Computed values

| formula | symmetry | case | theory | remark | result |
|---|---|---|---|---|---|
| adatom of Mo on free-standing monolayer MoS2 (2H) under 2% biaxial compression | - | - | r2SCAN+rVV10 | the same atoms are lower as another defect; such values missed their lab check | (+/0) thermodynamic transition level above the valence band edge 1.10 eV; donor ionization energy (+/0) 0.93 eV; Fermi-level position of the +1/0 charge-state transition, with the vacuum level as zero -5.00 eV; acceptor ionization energy (0/-) 1.98 eV; (0/-) thermodynamic transition level below the conduction band edge 0.04 eV; Fermi-level position of the 0/-1 charge-state transition, with the vacuum level as zero -4.12 eV |
| monoclinic Ga2O3 | - | Tc-for-Ga substitution, on the Ga site with 4 O neighbours at a mean 1.84 Å, net spin 1 μB at charge +3 and 2 μB at charge +2, in a metastable form at charge +2 | HISS | this method missed its lab check | (3+/2+) thermodynamic transition level above the valence band edge 1.33 eV; (3+/2+) thermodynamic transition level below the conduction band edge 4.06 eV |
| Si on Se's site in free-standing monolayer 2H-MoSe2 | - | - | r2SCAN+rVV10+SOC | such values missed their lab check | acceptor ionization energy (0/-) 0.86 eV; (0/-) thermodynamic transition level below the conduction band edge 0.60 eV; Fermi-level position of the 0/-1 charge-state transition, with the vacuum level as zero -4.62 eV |
| monoclinic ZrO2 | P21/c | F in an interstitial position, net spin 1 μB at charge 0 and 0 μB at charge -1, in a metastable form at charge 0 | HISS | this method missed its lab check | acceptor ionization energy (0/-) 1.74 eV; (0/-) thermodynamic transition level below the conduction band edge 4.39 eV |
| LiNbO3-type LiTaO3 | - | W-for-Ta substitution | G0W0@r2SCAN + r2SCAN relaxation energies | spin-orbit coupling matters here, and is left out; less sure for a partly filled d or f shell; the host's gap is unsure; not converged with the cell's size; not checked against measurements | (+/0) thermodynamic transition level above the valence band edge 4.40 eV |
| in-plane V_Te–V_Te complex in freestanding single-layer 2H-WTe2 | - | - | r2SCAN+rVV10 | such values missed their lab check | (+/0) thermodynamic transition level above the valence band edge -0.15 eV; donor ionization energy (+/0) 1.33 eV; Fermi-level position of the +1/0 charge-state transition, with the vacuum level as zero -5.03 eV; acceptor ionization energy (0/-) 0.63 eV; (0/-) thermodynamic transition level below the conduction band edge 0.55 eV; Fermi-level position of the 0/-1 charge-state transition, with the vacuum level as zero -4.25 eV |
| diamond-cubic Ge | - | Br on a lattice site | G0W0@r2SCAN + r2SCAN relaxation energies | an unsure finite-size correction; spin-orbit coupling matters here, and is left out; not converged with the cell's size; not checked against measurements | (+/0) thermodynamic transition level above the valence band edge 0.50 eV |
| extra sodium atom in porous organosilicate glass (SiCOH) with a 2:3 methyl-to-Si ratio | - | mean over cells' lowest sites | DD-PBE0 on r2SCAN geometries | not checked against measurements; the glass is a bond-switching model | (+/0) thermodynamic transition level above the valence band edge 8.13 eV |